PBEsol predicts that rhombohedral ScGaO3 (space group #148) has a shear modulus of 82 GPa and a Young's modulus of 217 GPa.
r2SCAN+rVV10 gives GaTaF6 (space group P2/c) a shear modulus of 8 GPa and a Young's modulus of 21 GPa.
r²SCAN predicts that monoclinic silver tantalate (space group #12) has a shear modulus of 27 GPa and a Young's modulus of 72 GPa.
r²SCAN gives Rb2Zn3O4 (space group C2/c) a shear modulus of 31 GPa and a Young's modulus of 80 GPa.
r²SCAN gives rhombohedral Li4Ca2Si2S3 (space group #166) a shear modulus of 42 GPa and a Young's modulus of 98 GPa.
r²SCAN predicts that orthorhombic Ag3Po (space group #59) has a shear modulus of 14 GPa and a Young's modulus of 38 GPa.
r2SCAN+rVV10 predicts that tetragonal Rb2TeCl4 (space group #139) has a shear modulus of 8 GPa and a Young's modulus of 21 GPa.
r²SCAN predicts that CsIr4Ga2Si2 (space group P4/mmm) has a shear modulus of 50 GPa and a Young's modulus of 120 GPa.
r²SCAN gives triclinic Ti28Au12Si2C21 (space group #2) a shear modulus of 82 GPa and a Young's modulus of 214 GPa.
r²SCAN predicts that LaPtSi (space group I41md) has a shear modulus of 39 GPa and a Young's modulus of 105 GPa.
r²SCAN predicts that Ni4O3 (space group P2/m) has a shear modulus of 78 GPa and a Young's modulus of 206 GPa.
r²SCAN predicts that Ni3Al2Ge (space group P4/mmm) has a shear modulus of 51 GPa and a Young's modulus of 139 GPa.
r²SCAN predicts that monoclinic Nd4Ti26N39 (space group #12) has a shear modulus of 91 GPa and a Young's modulus of 233 GPa.
r2SCAN+rVV10 gives tetragonal ordered Cd0.8Zn0.2Te (space group #82) a shear modulus of 15 GPa and a Young's modulus of 41 GPa.
r²SCAN predicts that tetragonal Ni2CuZn4 (space group #139) has a shear modulus of 41 GPa and a Young's modulus of 112 GPa.
r²SCAN gives tetragonal Cd2PdO4 (space group #91) a shear modulus of 32 GPa and a Young's modulus of 90 GPa.
r2SCAN+rVV10 predicts that Ba2BiAlO6 (space group Fm-3m) has a shear modulus of 98 GPa and a Young's modulus of 242 GPa.
r2SCAN+rVV10 gives Ca4Ga2As2Te3 (space group R-3m) a shear modulus of 32 GPa and a Young's modulus of 79 GPa.
r²SCAN gives Cu2Sb-type manganese aluminum germanide (space group #129) a shear modulus of 72 GPa and a Young's modulus of 177 GPa.
r2SCAN+rVV10 predicts that orthorhombic silver tetrachloropalladate(II) (space group #61) has a shear modulus of 7 GPa and a Young's modulus of 19 GPa.
r²SCAN gives monoclinic Sc2Hf3Pt3Cu2Sn5 (space group #5) a shear modulus of 68 GPa and a Young's modulus of 172 GPa.
r2SCAN+U gives Cu2Ti8O17 (space group P-1) a shear modulus of 24 GPa and a Young's modulus of 62 GPa.
r2SCAN+rVV10 gives tetragonal Pd3Pb3Bi4 (space group #97) a shear modulus of 18 GPa and a Young's modulus of 49 GPa.
r2SCAN+rVV10 predicts that rhombohedral RbK3AcBi3S8 (space group #155) has a shear modulus of 23 GPa and a Young's modulus of 56 GPa.
PBEsol gives orthorhombic CaNi4Al (space group #65) a shear modulus of 67 GPa and a Young's modulus of 173 GPa.
r²SCAN gives orthorhombic ordered CuGa0.5Al0.5Te2 (space group #31) a shear modulus of 27 GPa and a Young's modulus of 70 GPa.
r²SCAN gives cubic La3GaO (space group #221) a shear modulus of 39 GPa and a Young's modulus of 99 GPa.
r2SCAN+rVV10 gives CsCl-type ruthenium monosilicide a shear modulus of 126 GPa and a Young's modulus of 331 GPa.
LDA gives triclinic La4Si4O13 (space group #2) a shear modulus of 47 GPa and a Young's modulus of 121 GPa.
r2SCAN+U gives orthorhombic LiCrSiO4 (space group #74) a shear modulus of 119 GPa and a Young's modulus of 296 GPa.
r²SCAN predicts that tetragonal Sr23Si8XeO40 (space group #75) has a shear modulus of 50 GPa and a Young's modulus of 123 GPa.
r²SCAN predicts that monoclinic NiPdO3 (space group #14) has a shear modulus of 96 GPa and a Young's modulus of 252 GPa.